Simulation summary

ωB97M-V//PBE0-D3(BJ) predicts that the gas-phase reaction BH2F → BH + HF (remark: not checked against measurements; the saddle lies below the separated products) has an enthalpy of activation at 298 K (one step) of 474.2 kJ mol⁻¹, a Gibbs free energy of activation at 298 K and 1 bar (one step) of 470 kJ mol⁻¹, a Gibbs free energy of activation at 500 K and 1 bar (one step) of 467 kJ mol⁻¹ and a Gibbs free energy of activation at 700 K and 1 bar (one step) of 463 kJ mol⁻¹.

r2SCAN ΔSCF on r2SCAN+rVV10 geometries gives a B atom (in B2H5; bonded to 3 H and B, and to 3 Mo of the surface) of reacted B2H6 (split into B2H5 (on Mo) and H (on Mo)) on bare Mo(110) (coverage 0.89 per nm²) (remark: its lab check passed, but had no case like this; other products may be lower) a B 1s core-level binding energy relative to E_F (calibrated against one experimental peak) of 189.07 eV.